Computed values

[DFT (r2SCAN)] MnNi2Cu (P4/mmm, #123): Ni–Cu nearest-neighbor distance = 2.45 Å, Mn–Ni nearest-neighbor distance = 2.49 Å
[r²SCAN+rVV10] C10H11BrO (P2_1, #4): H–O nearest-neighbor distance = 0.98 Å, C–H nearest-neighbor distance = 1.08 Å, minimum C–C interatomic distance = 1.39 Å, C–Br nearest-neighbor distance = 1.99 Å
[r²SCAN+rVV10] CuAuTe2 (I-42d, #122): Cu–Te nearest-neighbor distance = 2.51 Å, Au–Te nearest-neighbor distance = 2.68 Å
[r²SCAN+rVV10] NpGe2F8 (C2/m): Ge–F nearest-neighbor distance = 1.84 Å, Np–F nearest-neighbor distance = 2.10 Å
[DFT (r2SCAN)] YMg5Rh2 (Immm, #71): Mg–Rh nearest-neighbor distance = 2.63 Å, Y–Rh nearest-neighbor distance = 2.97 Å
[DFT (r2SCAN)] Sr2PtIrN2 (Pmmm, #47): Ir–N nearest-neighbor distance = 1.88 Å, Pt–N nearest-neighbor distance = 1.91 Å, Sr–N nearest-neighbor distance = 2.72 Å
[DFT (r2SCAN)] Ca3Ni7Pd2 (R-3m, #166): minimum Ni–Ni interatomic distance = 2.48 Å, Ni–Pd nearest-neighbor distance = 2.55 Å, Ca–Ni nearest-neighbor distance = 2.86 Å, Ca–Pd nearest-neighbor distance = 2.89 Å
[r²SCAN+U] ZnFe3(P2O7)2 (P2_1/c, #14): P–O nearest-neighbor distance = 1.49 Å, Fe–O nearest-neighbor distance = 2.01 Å, Zn–O nearest-neighbor distance = 2.15 Å
[DFT (r2SCAN)] Pr2MoC2 (P42/mnm): Mo–C nearest-neighbor distance = 2.07 Å, Pr–C nearest-neighbor distance = 2.51 Å
[r²SCAN+rVV10] C14H16FeN2O6 (P21/c): H–O nearest-neighbor distance = 0.98 Å, H–C nearest-neighbor distance = 1.08 Å, C–O nearest-neighbor distance = 1.26 Å, N–C nearest-neighbor distance = 1.34 Å, minimum C–C interatomic distance = 1.39 Å, Fe–O nearest-neighbor distance = 2.09 Å
[DFT (r2SCAN)] K3Cm(PO4)2 (P21/m): P–O nearest-neighbor distance = 1.52 Å, closest curium–oxygen separation = 2.33 Å, K–O nearest-neighbor distance = 2.64 Å
[DFT (r2SCAN)] strontium tantalum oxynitride (C222_1, #20): Ta–N nearest-neighbor distance = 1.97 Å, Ta–O nearest-neighbor distance = 2.01 Å, Sr–O nearest-neighbor distance = 2.60 Å